First-principles data

## gas-phase dissociation NiCl2(SMe2) → NiCl2 + Me2S
B2GP-PLYP-D3(BJ)//ωB97X-D3(BJ) results
remark: not checked against measurements
bond dissociation energy at 0 K: 1.17 eV

## gas-phase dissociation BEt3 → BEt2 + C2H5
CCSD(T)//ωB97X-D3(BJ) results
remark: not checked against measurements
bond dissociation energy at 0 K: 4.26 eV

## gas-phase bond fission of MgBr(NH2) yielding Mg(NH2) + Br
PBE0-D3(BJ)//ωB97X-D3(BJ) results
remark: not checked against measurements
bond dissociation energy at 0 K: 4.14 eV

## gas-phase bond fission of CrOCl3 yielding CrCl3 + O
B2GP-PLYP-D3(BJ)//ωB97X-D3(BJ) results
remark: not checked against measurements; spin-contaminated
bond dissociation energy at 0 K: 3.81 eV

## gas-phase dissociation Zr(NEtMe) → Zr + NEtMe
r2SCAN-D4//ωB97X-D3(BJ) results
remark: not checked against measurements; a ground state's spin is unsure; an atom's spin-orbit lowering may be too small
bond dissociation energy at 0 K: 3.38 eV

## loss of SiH3 from B(SiH3)2 to give B(SiH3) in the gas phase
ωB97M-V//ωB97X-D3(BJ) results
remark: not checked against measurements; a structure keeps a stray imaginary mode
bond dissociation energy at 0 K: 3.30 eV

## loss of OH from Ti(OH)3 to give Ti(OH)2 in the gas phase
ωB97M-V//ωB97X-D3(BJ) results
remark: not checked against measurements
bond dissociation energy at 0 K: 5.05 eV

## gas-phase dissociation SnMe(NMe2) → SnMe + NMe2
B2GP-PLYP-D3(BJ)//ωB97X-D3(BJ) results
remark: not checked against measurements
bond dissociation energy at 0 K: 2.79 eV

## gas-phase dissociation As(SiMe3)Cl2 → As(SiMe3)Cl + Cl
CCSD(T)//ωB97X-D3(BJ) results
remark: not checked against measurements
bond dissociation energy at 0 K: 3.20 eV

## InBr → In + Br (gas phase)
ωB97M-V//ωB97X-D3(BJ) results
remark: not checked against measurements
bond dissociation energy at 0 K: 3.78 eV

## gas-phase bond fission of Si(O)H(OH) yielding SiH(OH) + O
PBE0-D3(BJ)//ωB97X-D3(BJ) results
remark: not checked against measurements
bond dissociation energy at 0 K: 6.17 eV

## gas-phase dissociation Ge(NHMe)(NEtMe) → Ge(NEtMe) + NHMe
r2SCAN-D4//ωB97X-D3(BJ) results
remark: not checked against measurements
bond dissociation energy at 0 K: 3.09 eV

## gas-phase dissociation SiMe2(OMe)2 → SiMe2(OMe) + OCH3
PBE0-D3(BJ)//ωB97X-D3(BJ) results
remark: not checked against measurements
bond dissociation energy at 0 K: 4.88 eV

## gas-phase dissociation ZnEt(NCO) → ZnEt + NCO
B2GP-PLYP-D3(BJ)//ωB97X-D3(BJ) results
remark: not checked against measurements
bond dissociation energy at 0 K: 4.66 eV

## gas-phase bond fission of OsF4 yielding OsF3 + F
CCSD(T)//ωB97X-D3(BJ) results
remark: not checked against measurements; a ground state's spin is unsure
bond dissociation energy at 0 K: 4.31 eV

## gas-phase dissociation IrCp(C2Me2)(CO) → Ir(C2Me2)(CO) + Cp, C2Me2: 2-butyne
B2GP-PLYP-D3(BJ)//ωB97X-D3(BJ) results
remark: not checked against measurements
bond dissociation energy at 0 K: 4.06 eV